{"compound": "cadmium sulphide", "space_group": "P6_3mc", "system": "lattice fixed to that of CdSe", "method": "LDA", "mean distance to the nearest neighbour [Å]": 2.606, "mean distance from the S site to its 4 nearest neighbours [Å]": 2.609}
{"compound": "TaGe2Sb", "space_group": "R3m", "system": "+3% biaxial strain in the (0001) plane, other dimensions held", "method": "r2SCAN", "mean distance to the nearest neighbour [Å]": 2.679, "shortest distance from Ge to its first shell of neighbours [Å]": 2.598, "longest distance from Ge to its first shell of neighbours [Å]": 2.691}
{"compound": "Ge2SbAuTe5", "space_group": "P3m1", "system": "+2% biaxial strain in the (0001) plane, other dimensions held", "method": "PBE", "mean distance to the nearest neighbour [Å]": 2.975, "shortest distance from Au to its first shell of neighbours [Å]": 2.816, "longest distance from Au to its first shell of neighbours [Å]": 3.054}
{"compound": "NbTaC2", "space_group": "P4/mmm", "system": "on the lattice of ZrTaC2", "method": "r2SCAN", "mean distance to the nearest neighbour [Å]": 2.284, "mean distance from the Nb site to its 6 nearest neighbours [Å]": 2.289}
{"compound": "GeO8SiZr2", "space_group": "I-4", "system": "-3.6% [001] uniaxial strain, lateral dimensions fixed", "method": "PBEsol", "mean distance to the nearest neighbour [Å]": 1.780, "shortest distance from Ge to its first shell of neighbours [Å]": 1.760, "longest distance from Ge to its first shell of neighbours [Å]": 1.760}
{"compound": "Mn4NiZn5", "space_group": "Cmmm", "system": "+3% biaxial strain parallel to (001), zero out-of-plane strain", "method": "PBEsol", "mean distance to the nearest neighbour [Å]": 2.549, "shortest distance from Mn to its first shell of neighbours [Å]": 2.582, "longest distance from Mn to its first shell of neighbours [Å]": 3.122}
{"compound": "CN2Nb3", "space_group": "P-6m2", "system": "-4.5% biaxial strain parallel to (0001), zero out-of-plane strain", "method": "PBE", "mean distance to the nearest neighbour [Å]": 2.175, "shortest distance from C to its first shell of neighbours [Å]": 2.180, "longest distance from C to its first shell of neighbours [Å]": 2.180}
{"compound": "MoS2Se2W", "space_group": "Pm", "system": "+3% biaxial strain parallel to (001), zero out-of-plane strain", "method": "r2SCAN+D3(BJ)", "mean distance to the nearest neighbour [Å]": 2.467, "shortest distance from W to its first shell of neighbours [Å]": 2.421, "longest distance from W to its first shell of neighbours [Å]": 2.547}
{"compound": "AlSbSe2Te", "space_group": "R3m", "system": "lattice fixed to that of SbScSe2Te", "method": "PBE+D3(BJ)", "mean distance to the nearest neighbour [Å]": 2.746, "mean distance from the Al site to its 6 nearest neighbours [Å]": 2.737}
{"compound": "Ge4Ni2PdPt", "space_group": "Pm", "system": "+2.25% biaxial strain parallel to (001), zero out-of-plane strain", "method": "PBEsol", "mean distance to the nearest neighbour [Å]": 2.440, "shortest distance from Pt to its first shell of neighbours [Å]": 2.432, "longest distance from Pt to its first shell of neighbours [Å]": 2.952}
{"compound": "lutetium pyrosilicate", "space_group": "C2/m", "system": "lattice fixed to that of Sc2Si2O7", "method": "PBE", "mean distance to the nearest neighbour [Å]": 1.708, "mean distance from the Lu site to its 6 nearest neighbours [Å]": 2.169}
{"compound": "Br3Cs2I3Sn", "space_group": "Fmm2", "system": "+1.5% [001]/[010] shear strain", "method": "PBEsol", "mean distance to the nearest neighbour [Å]": 2.998, "shortest distance from I to its first shell of neighbours [Å]": 2.847, "longest distance from I to its first shell of neighbours [Å]": 2.858}
{"compound": "gamma-MoC", "space_group": "P-6m2", "system": "+2.25% shear strain between [1-100] and [11-20]", "method": "PBE", "mean distance to the nearest neighbour [Å]": 2.192, "shortest distance from Mo to its first shell of neighbours [Å]": 2.192, "longest distance from Mo to its first shell of neighbours [Å]": 2.206}
{"compound": "BP", "space_group": "F-43m", "system": "on the lattice of BAs", "method": "PBEsol", "mean distance to the nearest neighbour [Å]": 2.069, "mean distance from the P site to its 4 nearest neighbours [Å]": 2.069}
{"compound": "zirconium titanate", "space_group": "Pmma", "system": "-4.5% biaxial strain parallel to (001), zero out-of-plane strain", "method": "PBEsol", "mean distance to the nearest neighbour [Å]": 1.921, "shortest distance from Zr to its first shell of neighbours [Å]": 1.949, "longest distance from Zr to its first shell of neighbours [Å]": 2.167}
{"compound": "VO2Br", "space_group": "P4/mmm", "system": "on the lattice of TaO2Br", "method": "PBE", "mean distance to the nearest neighbour [Å]": 2.123, "mean distance from the V site to its 4 nearest neighbours [Å]": 1.946}
{"compound": "tetragonal calcium titanium oxide", "system": "+2% biaxial strain parallel to (001), zero out-of-plane strain", "method": "PBE", "mean distance to the nearest neighbour [Å]": 2.078, "shortest distance from Ca to its first shell of neighbours [Å]": 2.479, "longest distance from Ca to its first shell of neighbours [Å]": 2.759}
{"compound": "VWN2", "space_group": "Amm2", "system": "+3% uniaxial strain along [001], other dimensions held", "method": "PBEsol", "mean distance to the nearest neighbour [Å]": 2.123, "shortest distance from N to its first shell of neighbours [Å]": 2.114, "longest distance from N to its first shell of neighbours [Å]": 2.172}
{"compound": "NbWMo", "space_group": "P3m1", "system": "-3% biaxial strain in the (0001) plane, other dimensions held", "method": "PBEsol", "mean distance to the nearest neighbour [Å]": 2.670, "shortest distance from Mo to its first shell of neighbours [Å]": 2.670, "longest distance from Mo to its first shell of neighbours [Å]": 2.761}
{"compound": "Mo2Nb", "space_group": "P-3m1", "system": "+3% [1-100]/[0001] shear strain", "method": "PBE", "mean distance to the nearest neighbour [Å]": 2.753, "shortest distance from Mo to its first shell of neighbours [Å]": 2.748, "longest distance from Mo to its first shell of neighbours [Å]": 2.803}
{"compound": "CN2NbZr2", "space_group": "Immm", "system": "lattice fixed to that of HfZr2CN2", "method": "PBE", "mean distance to the nearest neighbour [Å]": 2.296, "mean distance from the Nb site to its 6 nearest neighbours [Å]": 2.303}
{"compound": "cuprous sulfide", "space_group": "F-43m", "system": "lattice fixed to that of Cu2Se", "method": "PBE", "mean distance to the nearest neighbour [Å]": 2.519, "mean distance from the S site to its 4 nearest neighbours [Å]": 2.519}
{"compound": "Cd3SSe2", "space_group": "R3", "system": "+3% biaxial strain parallel to (0001), zero out-of-plane strain", "method": "r2SCAN", "mean distance to the nearest neighbour [Å]": 2.643, "shortest distance from Se to its first shell of neighbours [Å]": 2.682, "longest distance from Se to its first shell of neighbours [Å]": 2.730}
{"compound": "GeSi2", "space_group": "P-3m1", "system": "-3.6% biaxial strain parallel to (0001), zero out-of-plane strain", "method": "PBEsol", "mean distance to the nearest neighbour [Å]": 2.327, "shortest distance from Ge to its first shell of neighbours [Å]": 2.359, "longest distance from Ge to its first shell of neighbours [Å]": 2.364}
{"compound": "FeMn3Si4", "space_group": "R3", "system": "+2% [0001] uniaxial strain, lateral dimensions fixed", "method": "PBE", "mean distance to the nearest neighbour [Å]": 2.288, "shortest distance from Fe to its first shell of neighbours [Å]": 2.295, "longest distance from Fe to its first shell of neighbours [Å]": 2.780}
{"compound": "AlN4Sc2Y", "space_group": "Pm", "system": "lattice fixed to that of YGa2AlN4", "method": "PBEsol", "mean distance to the nearest neighbour [Å]": 1.949, "mean distance from the Sc site to its 4 nearest neighbours [Å]": 2.025}
{"compound": "calcium hexaboride", "space_group": "Pm-3m", "system": "lattice fixed to that of YB6", "method": "PBE", "mean distance to the nearest neighbour [Å]": 1.843, "mean distance from the Ca site to its 24 nearest neighbours [Å]": 3.013}
{"compound": "AgAlO6Zr2", "space_group": "P4/mmm", "system": "lattice fixed to that of AgAlTi2O6", "method": "PBE", "mean distance to the nearest neighbour [Å]": 2.058, "mean distance from the Zr site to its 6 nearest neighbours [Å]": 1.959}
{"compound": "As2OSr4", "space_group": "I4/mmm", "system": "+3% [110] uniaxial strain, lateral dimensions fixed", "method": "PBEsol", "mean distance to the nearest neighbour [Å]": 2.736, "shortest distance from Sr to its first shell of neighbours [Å]": 2.445, "longest distance from Sr to its first shell of neighbours [Å]": 3.105}
{"compound": "BiSn", "space_group": "Cmce", "system": "-2.25% [010] uniaxial strain, lateral dimensions fixed", "method": "PBE", "mean distance to the nearest neighbour [Å]": 3.212, "shortest distance from Sn to its first shell of neighbours [Å]": 3.104, "longest distance from Sn to its first shell of neighbours [Å]": 3.681}
{"compound": "Hf2S3Se", "space_group": "P3m1", "system": "+1.12% [0001]/[11-20] shear strain", "method": "PBE+D3(BJ)", "mean distance to the nearest neighbour [Å]": 2.562, "shortest distance from Hf to its first shell of neighbours [Å]": 2.532, "longest distance from Hf to its first shell of neighbours [Å]": 2.669}
{"compound": "zinc-blende indium bismuthide", "system": "+3% biaxial strain parallel to (110), zero out-of-plane strain", "method": "PBEsol", "mean distance to the nearest neighbour [Å]": 2.953, "shortest distance from Bi to its first shell of neighbours [Å]": 2.953, "longest distance from Bi to its first shell of neighbours [Å]": 2.968}